HSE06 on r²SCAN geometries run on In-Ga-Zn oxide (amorphous, 4:1:1 metal atomic ratio), O atom (bonded to 4 In at 2.10 to 2.46 Å), quenched, defect-free, sample ID 6 (remark: such values missed their lab check; a learned potential made the glass; the sign means little, as η is near 1) finished: ¹⁷O quadrupolar coupling constant C_Q = 1.46 MHz
hybrid DFT (HSE06) run on ordered AlSb₀.₁₂₅As₀.₈₇₅ in #216, Na atom occupying an Al lattice site, site 16e of an ordered alloy, 4 As neighbours, ⟨d⟩ = 2.48 Å finished: zero-phonon line (ZPL) for electron capture at q = -1 = 0.98 eV, E_rel (e⁻ capture at q = -1) = 0.23 eV, average phonon energy for electron capture in charge state -1 = 34 meV, lower limit on the Huang–Rhys factor for electron capture by a center of charge -1 = 6.7, classical electron capture barrier ΔEb (initial charge -1) = 0.63 eV, luminescence band maximum for radiative capture of an electron by the defect with charge -1 = 0.75 eV
PBE0-D3(BJ) on r²SCAN+rVV10 geometries run on amorphous HfAl2O5, reaction Hf-O + NH3 → Hf-NH2 + H-O of one molecule with one Hf-O bond, mean over 3 typical bonds (remark: the same calculation in r2SCAN+rVV10 missed its lab check on reaction energies; a learned potential made the glass; the search is unsure in glasses with a metal; at some sites the attacked bond doesn't fully break) finished: ΔEr with respect to the isolated gas molecule and the empty glass host (exothermic if < 0) = 1.64 eV
HSE06 ΔSCF on r²SCAN+rVV10 geometries run on bare, unpassivated (-111) surface of the monoclinic polymorph of ZrO₂, C atom (bonded to 3 H and S) of intact adsorbed MeSH, coverage = 0.75/nm2 (remark: its lab check passed, but had no case like this; at best metastable, as a reacted form is lower) finished: C 1s BE (vs. E_vac of the adsorbate-free surface, one-point calibration to experiment) = 290.92 eV
HSE06 on r²SCAN+rVV10 geometries run on polar orthorhombic (Pca21) ZrO2 with Mg on 3.12% of the cation sites, compensating vacancies on 1.56% of the O sites and uncompensated vacancies on 1.56% of the O sites, stress-free, one quasi-random Zr31MgO62 cell, uniform polarization reversal with oxygen crossing the cation planes, through Pbcm finished: calculated bandgap (at the transition state) = 2.17 eV
r²SCAN ΔSCF run on amorphous In₂O₃, O atom (neighbours In at 2.15 Å (which has 6 O), In at 2.17 Å (4 O), In at 2.18 Å (6 O), In at 2.24 Å (5 O); 2.6 Å from the defect) at an O vacancy with one H 2.1 Å away (charge -1; as H on metal; the missing O was bonded to 3 In; the metals nearest to the vacant site are In at 1.6 Å, In at 1.8 Å, In at 2.1 Å, In at 3.6 Å and In at 3.8 Å) (remark: not checked against measurements; a learned potential made the glass; it may ionize in a larger cell; metals trap two of the electrons, and in HSE06 such forms are almost never as stable as charge +1; without the cell's charged background, about 0.2 eV higher per unit of positive charge) finished: O 1s chemical shift in binding energy, referenced to the average of all O sites in the defect-free film = 0.43 eV
DFT (r2SCAN) run on In-Ga-Zn oxide (amorphous, 5:1:6 metal atomic ratio), O atom (bonded to 2 In, 1 Ga and 1 Zn; 3.11 Å from the defect) at an O vacancy holding one H (charge -1; as H on metal; the missing O was bonded to 4 In; nearest metals In at 1.5 Å, In at 2.1 Å, In at 2.2 Å, In at 2.5 Å and Zn at 3.7 Å) (remark: not checked against measurements; a learned potential made the glass; it may ionize in a larger cell; metals trap two of the electrons, and in HSE06 such forms are almost never as stable as charge +1; without the cell's charged background, about 0.2 eV higher per unit of positive charge; with the core hole its sign may differ) finished: O 1s binding energy shift without final-state effects, relative to the O average in the defect-free film = 0.16 eV, initial-state chemical shift of the O 1s XPS binding energy from the same atom's defect-free value = -0.03 eV
hybrid DFT (HSE06) run on near-interface V_Ga at SiO₂/GaN(1-100), 0.6 Å from interface 2 on the GaN side, at a site with 3 N and 1 O nearest neighbours (remark: one site in one model) finished: total spin magnetisation in charge state +3 = 0.00 μ_B, nearest N–N spacing across the vacancy for q = +3 = 1.09 Å
DD-PBE0 on HSE06 geometries run on 4H-SiC in P63mc, B on C's site next to Ge on Si's site, 4H polytype, charge 0, spin 1/2, on the hexagonal site of Si and the quasi-cubic site of C, about C1 symmetry, nucleus: Ge with 3 C at 1.94 to 1.99 Å and 1 B at 2.01 Å, part of the defect, 2.01 Å from the atom with the most spin finished: nuclear quadrupole coupling constant CQ of ⁷³Ge = -22.7 MHz, local spin population from Voronoi analysis = 0.063 electrons
PBEsol on HSE06 geometries run on zinc-blende GaAs in #216, Pd atom occupying a Ga lattice site, charge -1, spin 1, about C3v symmetry, nucleus: Ga with 4 As at 2.41 to 2.47 Å, 3.95 Å from the atom with the most spin, mean of 3 alike (remark: the ground state is unsure; sensitive to the k-mesh) finished: local spin population from Voronoi analysis = 0.014 electrons
rev-vdW-DF2 run on the reaction SiH3CH3* → CH3* + SiH3* on Si-terminated NiSi2(111) precovered with 5.2 CH2CHCH2 per nm², 1.15 nm² cell (remark: this method missed its lab check on clean surfaces' barriers; the surface itself rearranges; the layer has a lower arrangement that the search missed; the barrier may be too high, as the path starts above the reactants' lowest state; the layer rearranges into a higher form than its reference, and a lower one may exist; the search may have missed a lower arrangement of the layer) finished: activation energy (Ea) relative to the adsorbed reactant state = 3.34 eV, Ea of the reverse step, with the products adsorbed apart as the reference = 3.20 eV
LAK on r²SCAN geometries run on GaAlAs₂ (P-4m2) doped with magnesium to 3.4×10²⁰ cm⁻³ (3.12% of the gallium sites), ordered alloy, periodically repeated neutral dopants, lattice constants fixed at the undoped r2SCAN values, no SOC (remark: the same calculation in HSE06 missed its lab check) finished: ΔEBM (pristine host, rigid-band model, equal hole density) = 0.153 eV, rigid-band m*_opt of the dopant-free host at matched hole concentration = 0.483 mₑ, unscreened free-carrier plasma energy from rigid emptying of the undoped host's valence bands to the same hole concentration = 0.988 eV
harmonic transition-state theory on optB88-vdW//rev-vdW-DF2 run on Mo(C₆H₆)₂* dissociation into Mo(C₆H₆)* and C₆H₆* on Mo(321) with 10.8 preadsorbed NH per nm², surface cell area 1.67 nm² (remark: the same calculation in rev-vdW-DF2 missed its lab check on clean surfaces' barriers; an adsorbed state may be short-lived; it may split as it lands; a lower path may have been missed; may be too fast, as any rise to the separated fragments isn't counted) finished: log10(kf/s⁻¹) at 200 °C = 1.2, log10(kf/s⁻¹) at 300 °C = 3.1, log10(kf/s⁻¹) at 400 °C = 4.4
r²SCAN ΔSCF on r²SCAN+rVV10 geometries run on hydroxylated hexagonal La₂O₃(0001) (10.0 OH/nm²), O atom (in C3H8AlO2; bonded to H and Al; accepting an H bond from O) of the adsorbed product of the step O-AlMe(OiPr)* + H2O → O-Al(OH)(OiPr)* + CH4 (earlier: AlMe2(OiPr) monomer binds at O-H and loses Me as CH4), coverage = 0.83/nm2 (remark: its lab check passed, but had no case like this; one of several forms of this termination; the surface is metastable, as it has a lower form; the substrate's O line converged slowly; the product may have lower forms; a little less sure, as it converged slowly) finished: O 1s BE shift from the substrate signal = 3.70 eV, O 1s final-state shift vs. the substrate line = 2.30 eV
r²SCAN on HSE06 geometries run on α-Al₂O₃ in #167, Co atom occupying an Al lattice site, charge -1, spin 3/2, about C3 symmetry, nucleus: Al with 6 O at 1.83 to 2.02 Å, 2.78 Å from the atom with the most spin, mean of 3 alike (remark: the isotropic part lacks core polarization) finished: a_iso(²⁷Al) = -0.33 MHz, ²⁷Al anisotropic hyperfine constant b (A∥ = a + 2b) = 0.86 MHz
r²SCAN ΔSCF on r²SCAN+rVV10 geometries run on uncovered (110) face of tungsten, Ta atom (bonded to 5 Cl, and to 3 W of the surface) of intact adsorbed TaCl5, coverage = 0.88/nm2 (remark: not checked against measurements; partly dissociated, with a bond stretched by over 18%; at best metastable, as a reacted form is lower; less sure for a transition metal in a compound) finished: XPS chemical shift of Ta 4f7/2 vs. Ta bonded to 5 Cl in TaCl₅(g) (adsorbate-free surface work function added) = -5.08 eV, initial-state Ta 4f7/2 binding energy shift (vs. Ta bound to 5 Cl in gaseous TaCl₅, work function of the adsorbate-free surface added) = -1.83 eV, final-state (FS) term of the Ta 4f7/2 CLS (ref. Ta bound to 5 Cl in TaCl₅ gas, adsorbate-free surface WF added) = -3.25 eV
DFT (r2SCAN) run on TiB₂ in #191, Rh diffusing interstitially (remark: not checked against measurements) finished: in-plane migration barrier, (001) plane = 0.74 eV, migration barrier in all three dimensions = 2.30 eV, E_int − E_min, with E_int for the true interstitial and E_min for the lowest-energy form, on a host site = 0.41 eV, migration barrier for purely interstitial diffusion, without occupying a host lattice site = 0.34 eV
DFT (r2SCAN) run on interstitial Si near the interface of SiO2 on Si(001) (model 3), 1.0 Å into the amorphous SiO2 from interface 1, bonded to 3 O at charge +2, bonded to 1 H + 3 Si at charge 0 (remark: one site in one model; shallow levels aren't counted; includes a wider rearrangement of the stack; the defect moves or rebonds away from this site) finished: q for all EF within the Si band gap = 0.00 e
DFT (r2SCAN) run on In-Ga-Zn oxide (amorphous, 1:3:6 metal atomic ratio), Ga atom (with a share of the trapped electrons; neighbours O at 1.86, 1.87 and 1.96 Å; nearest metal Zn at 2.46 Å; 1.39 Å from the defect) at an O vacancy (charge 0; the missing O was bonded to 1 Ga and 3 Zn; nearest metals Ga at 1.4 Å, Zn at 1.7 Å, Zn at 1.8 Å, Zn at 2.5 Å and Zn at 3.5 Å) (remark: such values missed their lab check; a learned potential made the glass) finished: ⁷¹Ga quadrupole coupling constant (C_Q) = -17.9 MHz, EFG asymmetry parameter η = 0.69
PBE0-D3(BJ)/SMD//B3LYP-D4 run on scission by HF(aq) with HCl(aq) of the Si–N bond in the Si(NHSiH₃)(NH₂)₂-NH₂ cluster model of SiN_x, 3 extra explicit H2O, [preassociated etchant] = 1 M, associative mechanism (remark: this method missed its lab check; in ωB97M-V/SMD it lies below a neighboring minimum, so is no barrier from that side) finished: ΔG‡ of TS2 (2 H transfers) measured from the separated reactants at 25 °C = -56.1 kJ/mol
r²SCAN+rVV10//rev-vdW-DF2 run on atomic Al adsorbed on Al-terminated NiAl(100) (remark: the same calculation in rev-vdW-DF2 missed its lab check) finished: formation energy relative to the Al bulk phase = -0.50 eV
RPBE on r²SCAN geometries run on RuSi in #221, Ni diffusion via vacancies, replacing ruthenium, with a ruthenium-site vacancy as its partner (remark: not checked against measurements; an upper bound; activation energies built on it missed their lab check) finished: migration barrier in all three dimensions = 3.31 eV, highest saddle-point energy for solute jumps, relative to the most stable solute–vacancy pair = 1.95 eV
r²SCAN on HSE06 geometries run on rutile SnO₂ in #136, pair made of an In atom occupying a Sn lattice site and a F atom occupying an O lattice site, charge +1, spin 1/2, about Cs symmetry, nucleus: F with 2 Sn at 2.16 to 2.17 Å and 1 In at 2.32 Å, part of the defect, 3.33 Å from the atom with the most spin (remark: in a test radical the isotropic part was over 25% off the all-electron value) finished: Fermi contact hyperfine constant for ¹⁹F = -4.43 MHz, anisotropic ¹⁹F hyperfine constant b (A∥ = a + 2b) = 0.46 MHz
ωB97X-D3(BJ) run on gaseous SeMePh⁺, doublet, cation of: methyl(phenyl)selenium finished: Hirshfeld charge on Se = 0.42 e, methyl ligand charge (Hirshfeld) = 0.17 e, Hirshfeld charge on the phenyl ligand = 0.41 e, spin population (Hirshfeld) of the selenium atom = 0.57, Hirshfeld spin population on CH₃ = 0.05, Hirshfeld-partitioned spin population on the C6H5 group = 0.38